First-principles data

| Compound | Space group | Case | Functional | Remark | Result |
|---|---|---|---|---|---|
| Na3H2F | I4/mmm | - | DFT-r2SCAN | - | average electronic part of the relative permittivity 2.443; isotropically averaged refractive index n(λ → ∞) 1.563; birefringence Δn (n_e − n_o) -0.026 |
| Zr2Ta5NbO12 | P1 | - | DFT-r2SCAN | - | average electronic part of the relative permittivity 6.233; isotropically averaged refractive index n(λ → ∞) 2.497 |
| Al4NP2As | Pmm2 | +1% uniaxial strain along [001], other dimensions held | r²SCAN+D3(BJ)-ATM | doubtful | average electronic part of the relative permittivity 7.701; isotropically averaged refractive index n(λ → ∞) 2.775 |
| Be2Cd2Se3Te | Pm | - | SG4 | doubtful | average electronic part of the relative permittivity 8.009; isotropically averaged refractive index n(λ → ∞) 2.830 |
| Mg2Cd2Zn2Se3S3 | P1 | - | r²SCAN+D3(BJ) | - | average electronic part of the relative permittivity 5.187; isotropically averaged refractive index n(λ → ∞) 2.277 |
| Sr2LuAsO6 | C2/m | - | r²SCAN+D3(BJ)-ATM | - | average electronic part of the relative permittivity 3.887; isotropically averaged refractive index n(λ → ∞) 1.972 |
| Au2AsPSe8 | C2 | - | r²SCAN+D3(BJ) | doubtful | average electronic part of the relative permittivity 11.33; isotropically averaged refractive index n(λ → ∞) 3.366 |
| MgBeZnSe3 | P3m1 | - | N12 | - | average electronic part of the relative permittivity 5.827; isotropically averaged refractive index n(λ → ∞) 2.414; birefringence Δn (n_e − n_o) -0.013 |
| Sr2AlVO6 | Fm-3m | - | N12 | doubtful | average electronic part of the relative permittivity 6.280; isotropically averaged refractive index n(λ → ∞) 2.506 |
| CaLi2SiSTe3 | Cm | - | DFT-PBEsol | doubtful | average electronic part of the relative permittivity 7.599; isotropically averaged refractive index n(λ → ∞) 2.757 |
| Cu2Al2SeTe3 | C2 | - | DFT-PBEsol | doubtful | average electronic part of the relative permittivity 9.850; isotropically averaged refractive index n(λ → ∞) 3.139 |
| Sr3GaPO3 | P63/mmc | - | DFT-r2SCAN | doubtful | average electronic part of the relative permittivity 5.078; isotropically averaged refractive index n(λ → ∞) 2.253 |
| CuGaBr4 | C2 | - | DFT-r2SCAN | - | average electronic part of the relative permittivity 3.667; isotropically averaged refractive index n(λ → ∞) 1.915 |
| Ba3Sr3As2PBr3 | Cm | +3.6% biaxial strain in the (010) plane | DFT-PBEsol | doubtful | average electronic part of the relative permittivity 5.855; isotropically averaged refractive index n(λ → ∞) 2.420 |
| Pb4HgSSe4 | R3m | - | DFT-PBEsol | doubtful | average electronic part of the relative permittivity 9.201; isotropically averaged refractive index n(λ → ∞) 3.033 |
| Sn4S6TeSe | P3m1 | - | DFT-r2SCAN | doubtful | average electronic part of the relative permittivity 7.863; isotropically averaged refractive index n(λ → ∞) 2.804 |
| TlIn4Cl2Br3 | C2/m | - | DFT-r2SCAN | - | average electronic part of the relative permittivity 5.347; isotropically averaged refractive index n(λ → ∞) 2.312 |
| NaIrTe2 | P-3m1 | - | DFT-PBEsol | doubtful | average electronic part of the relative permittivity 16.47; directionally averaged lattice thermal conductivity κ_L at room temperature 6.172 W/(m·K); lattice contribution to the thermal conductivity normal to the c axis at room temperature 8.663 W/(m·K); κ_ph ∥ c at room temperature 1.190 W/(m·K); isotropic average of the lattice thermal conductivity tensor at room temperature in the absence of isotopic disorder 6.250 W/(m·K); isotropically averaged refractive index n(λ → ∞) 4.058 |
| LiVSe3 | Cm | - | r²SCAN+D3(BJ)-ATM | doubtful | average electronic part of the relative permittivity 7.474; isotropically averaged refractive index n(λ → ∞) 2.734 |
| calcium hexafluoroplumbate | R-3 | - | DFT-r2SCAN | - | average electronic part of the relative permittivity 2.161; isotropically averaged refractive index n(λ → ∞) 1.470; birefringence Δn (n_e − n_o) 0.016 |
| LaAlCl6 | Fm-3m | - | EV93 | - | average electronic part of the relative permittivity 2.799; isotropically averaged refractive index n(λ → ∞) 1.673; birefringence Δn (n_e − n_o) 0.000 |
| SrNiSeO6 | P312 | at 6 GPa | DFT-PBEsol | doubtful | average electronic part of the relative permittivity 5.920; isotropically averaged refractive index n(λ → ∞) 2.433 |
| Cs2CaTeS | Ima2 | - | DFT-PBEsol | - | average electronic part of the relative permittivity 3.900; isotropically averaged refractive index n(λ → ∞) 1.975 |
| MgCdZn2TeS3 | Cm | - | DFT-PBEsol | doubtful | average electronic part of the relative permittivity 6.363; isotropically averaged refractive index n(λ → ∞) 2.523 |